At the optB88-vdW//rev-vdW-DF2 level, adsorbed cyclo[CCCHCHCH] on η2-phase CuAl(001) with Al/Cu termination (lattice axes ordered b < c < a) (remark: the same calculation in rev-vdW-DF2 missed its lab check) shows a formation energy with CH4(g) and H2(g) as reference states of 5.54 eV.